Computed values

- LaY$_2$O$_4$I (P4/mmm, no. 123): DFT (PBEsol) calculated energy gap 1.9 eV
- Zr$_2$AuAl$_2$(100) surface (P4/mbm, no. 127), 16.4 Å thick film: r2SCAN meta-GGA ⟨d$_{NN}$⟩ 2.676 angstrom, separation of the film's two opposite outermost atomic planes 15.41 angstrom, shortest interatomic distance 2.522 angstrom
- Fe$_5$Co$_3$ (P4/mmm, no. 123), neutral Co vacancy defect (VCo) (site 1 of 2), 32-atom supercell, Fe-rich conditions: DFT (PBEsol) defect formation energy 1.8 eV
- ordered AgBr$_{0.5}$Cl$_{1.5}$ (Pm, no. 6), 2D slab, layer count 1: v2-sregTM density of states within about 0.2 eV of the Fermi energy 1.110 states/eV per atom
- MoPt5Cu4 (P4/mmm), (110) surface, 7.8 Å film: vdW-DF-cx work function Φ 5.1 eV
- LiSeAsS(010) surface (Cm, no. 8), 5.3 Å thick film: HSE06 hybrid DFT calculated energy gap 1.8 eV
- CdPo (cadmium polonide) (F-43m, no. 216), (110)-oriented surface, 9.5 Å thick film: HSE06 hybrid DFT (remark: doubtful: it includes the strain energy of another functional's geometry) E$_{surf}$ 0.2 J m⁻²
- Be$_2$Sn$_2$P$_3$As (C2, no. 5), In-on-Sn substitution (InSn), substituted fraction x = 1/8: r2SCAN meta-GGA ΔE$_{sub}$ 0.3 eV
- V$_5$Mo$_3$(110) surface (P4/mmm, no. 123), 8.5 Å thick film: r2SCAN+rVV10 density of states within about 0.2 eV of the Fermi energy 0.933 states/eV per atom
- Ca2Pd6Sb (C2/m), (001) surface, 12.1 Å film: PET-MAD-S 1.6 (machine-learned potential) E$_{surf}$ 1.1 J m⁻²
- CrB-type nickel monoboride, O-on-B substitution (OB), x_O = 25%: r2SCAN meta-GGA length of lattice vector a 3.369 angstrom, unit-cell edge length b 7.564 angstrom, c 2.722 angstrom, mean dopant–neighbour distance over the 2 closest atoms 1.427 angstrom, relative variation of the volume per atom 9.147 %
- InAlTeS$_2$ (Cm, no. 8): r2SCAN+D3(BJ) average volume per atom 25 A^3/atom
- Mg$_2$Al$_4$Ti$_2$SO$_{11}$ (P1, no. 1), near configuration: HSE06 hybrid DFT (remark: doubtful: the cells may differ in a second way, such as a distortion that only some of them made, so their differences needn't come from the stated change) calculated widest band gap in the vicinity of the Fermi level 3.353 eV, calculated highest occupied to lowest unoccupied eigenvalue gap 3.353 eV
- CaLaCo$_4$ (F-43m, no. 216), neutral antisite Ca on the La sublattice (CaLa), supercell of 24 atoms: r2SCAN meta-GGA average outward relaxation of the first-neighbor shell around the defect -0.027 angstrom, greatest distance moved by any host atom 0.145 angstrom
- Cs$_2$PoCl$_2$Br$_4$(101) surface (I4/mmm, no. 139), 6.3 Å thick film: HSE06 hybrid DFT conduction band minimum below the vacuum level 3.2 eV
- TiAl$_3$ (titanium trialuminide), (111) thin film, around 9 angstroms thick, outermost aluminum swapped out for platinum: r2SCAN meta-GGA calculated energy gap 0.0 eV
- USbAsO$_6$ (Cm, no. 8), 2D slab, layer count 1: HSE06+D3(BJ) (remark: doubtful) conduction band minimum below the vacuum level 3.2 eV
- Ni7Ru (P-6m2): r2SCAN meta-GGA density of states within about 0.4 eV of the Fermi energy 1.263 states/eV per atom, DOS spin polarization near E$_F$ -66.09 %, maximum site-projected spin moment 1.435 μB, mixing energy relative to Ru and Ni in the P63/mmc structure 42.40 meV per atom
- FeCoNi$_4$(110) surface (Pmm2, no. 25), 6.0 Å thick film: DFT (PBEsol) net spin moment 1.2 μB/atom
- SnTiO$_3$ (Pm, no. 6), Ag-on-Sn substitution (AgSn), substituted fraction x = 1/6: MACE-MPA-0 (machine-learned potential) ΔE$_{sub}$ 1.5 eV
- Zn2SnSiAs4 (I-42m), (100) surface, 11.4 Å film: HISS conduction band minimum below the vacuum level 4.7 eV
- LaPdAuSn$_2$ (P2$_1$/m, no. 11): HISS+SOC density of states within about 0.2 eV of the Fermi energy 0.330 states/eV per atom
- Mg$_2$AgGeTe$_4$ (I-42m, no. 121), Si-on-Ge substitution (SiGe), substituted fraction x = 1/5: DFT (PBEsol) density of states within about 0.4 eV of the Fermi energy 0.248 states/eV per atom
- CdMg$_2$Zn$_2$O$_5$ (C2, no. 5): r2SCAN meta-GGA ΔE$_f$ -2.1 eV atom⁻¹